With r²SCAN+U+rVV10, we obtain for a (100)-oriented surface of triclinic BiNiO(AsO4) [P-1] a surface energy σ of 0.72 J m⁻². Calculations on rhombohedral Y9Ga5S21 [R3] with r2SCAN meta-GGA yield a B0 of 62 GPa. In experiments on Na2Ti6O13 (C2/m), the band gap is 3.5 eV (powder). Calculations on Na2Ti6O13 [C2/m] with HSE06 hybrid DFT yield a calculated minimum direct band gap of 4.65 eV. Calculations on H at an interstitial site in monoclinic Pd8Cu2In [C2/m] with r2SCAN meta-GGA yield a binding energy of an extra hydrogen atom to the host lattice of 0.14 eV, an effective volume of one added hydrogen atom of 2.5 Å^3 and a net cell magnetic moment change ΔM for one added H atom of 0.00 μB. With HSE06 hybrid DFT, we obtain for monoclinic In2SiTe6 [C2/c] a calculated minimum direct band gap of 1.40 eV. With derived from HSE06, and from the study of doping limits (r²SCAN, against HSE06's band edges), we obtain for kesterite Ag2ZnGeS4 [I-4] a separation of the n-type and p-type Fermi-level pinning energies of 1.39 eV. Calculations on tetragonal Cs2MgBr4 [I4/mmm] with HSE06 hybrid DFT yield a calculated minimum direct band gap of 5.23 eV. With HSE06 hybrid DFT, we obtain for triclinic Ba3AgCr4(PO4)8 [P1] an enthalpy of formation of -2.31 eV per atom. Calculations on hexagonal Nd2RhSi3 [P6/mmm] with r²SCAN+rVV10 yield a degree of elongation of the equilibrium particle shape of 1, a flatness of the equilibrium crystal shape of 1.082, an average surface energy γ_avg of the Wulff particle of 1.52 J m⁻², a formation energy ΔEf for a 5 nm crystallite of -0.734 eV per atom and a sphericity of the equilibrium crystal shape of 0.93. With r2SCAN meta-GGA, we obtain for the (110) surface of SrAu2O4 [I41/a] a surface energy σ of 1.43 J m⁻². With r2SCAN meta-GGA, we obtain for a (11-20)-oriented surface of hexagonal Mg2Cu3Si [P6_3/mmc] a vacuum work function of 4.24 eV. Calculations on a (210)-oriented surface of tetragonal Cd5TeSe4 [I-4] with r²SCAN+rVV10 yield an IP of 5.84 eV. In experiments on Ti2O3 (R-3c), the work function is 3.9 eV (single crystal, (10-12) face, UHV cleaved). Calculations on a (11-23)-oriented surface of corundum-type dititanium trioxide [R-3c] with r2SCAN meta-GGA yield a vacuum work function of 2.94 eV. Calculations on tetragonal GdBiV2O8 [I-4m2] with r²SCAN+U (remark: the magnetic order is undecided) yield a maximum local magnetic moment of 6.89 μB, a magnetization of 0.48 T and a ferromagnetic stabilization energy relative to the lowest competing magnetic order of 0.0 meV per magnetic atom. Calculations on a (101)-oriented surface of tetragonal RbAuSn3 [I4mm] with r2SCAN meta-GGA yield a surface energy σ of 0.44 J m⁻². Calculations on Pb9TiO11 [P4] with r²SCAN+rVV10 yield a net magnetic moment μ of 0.00 Bohr magnetons per atom. Calculations on triclinic PbTe8Se7O32 [P1] with r²SCANh yield a calculated band-gap energy of 2.83 eV. Calculations on rhombohedral Ga7AlRh8F48 [R-3] with r²SCAN0 yield an enthalpy of formation of -2.59 eV per atom. With r2SCAN meta-GGA, we obtain for a (10-10)-oriented surface of hexagonal Zr6RhTe2 [P-62m] a surface energy σ of 1.28 J m⁻². Calculations on monoclinic Sr2Al2SiO7 [P2_1] with HSE06 hybrid DFT yield a net magnetic moment μ of 0.00 Bohr magnetons per atom. With r2SCAN meta-GGA, we obtain for a (13-1)-oriented surface of monoclinic PbMg16Cd7Te8Se16 [Pm] a surface energy σ of 0.37 J m⁻². Calculations on rhombohedral Zn3ScGaO6 [R3m] with HSE06 hybrid DFT yield a net magnetic moment μ of 0.00 Bohr magnetons per atom. Calculations on a (110)-oriented surface of tetragonal NaAlTe2 [I4/mcm] with the study of adsorption in HSE06 (starting from r²SCAN's structures) yield a H adsorption energy (HSE06) of 1.31 eV. Calculations on orthorhombic Pt31WS32 [Imm2] with r2SCAN meta-GGA yield a B0 of 141 GPa.